First-principles data

SrHf0.125Sn0.875O3 in I4/mcm, tetragonal, random-alloy phase | r²SCAN (remark: The cell didn't keep the structure that is given, since the atoms of one kind of site moved 0.32 Å together, so its values are those of a distorted form) | mixing enthalpy: -6.7 meV atom⁻¹ | interaction parameter Ω: -0.305 eV per shared site | mass density: 6.53 g cm⁻³ | relative volume deviation from Vegard's law: 0.1 %
MgSO4 in Pnma, Li on Mg's site | r²SCAN with HSE06 band edges (remark: further charges may be stable) | zero-phonon line (ZPL) for electron capture at q = 0: 5.99 eV | lattice reorganization energy λ (e⁻ capture, initial q = 0): 1.65 eV | avg. phonon energy (e⁻ capture at q = 0): 95 meV | lower limit of the Huang-Rhys parameter for electron capture at q = 0: 17.5 | classical electron capture barrier ΔEb (initial charge 0): 2.84 eV | emission peak energy for radiative electron capture in charge state 0: 4.34 eV
MnPt3O6 in Cmmm, (100) surface, ending in half a plane of Pt over 2 O, from the bulk band edges | r²SCAN | IP: 5.7 eV
Sc2NiSi2 in C2/m, (20-1) surface, ending in Sc over ScSi | r²SCAN | surface energy σ: 1.3 J/m2
Sr6HfO8 in Fm-3m, cubic, (210) face, O termination above Sr2HfO2, from the bulk band edges | HSE | IP: 5.5 eV
double perovskite Ba2NiWO6, (100) face, NiWO4 termination above O, from the bulk band edges | r²SCAN+U | electron affinity: 3.3 eV
Sr2SnS3F2 in Pnma, neutral S vacancy, site 8d at 0.26 0.63 -0.01, S-rich | r²SCAN | formation energy before relaxation: 2.06 eV | ΔM_net: 0.0 μB
Y3Pd4 in R-3, rhombohedral, neutral V_Pd, site 3a at 0 0 0, Pd-rich | r²SCAN | formation energy before relaxation: 1.66 eV | ΔM_net: 0.0 μB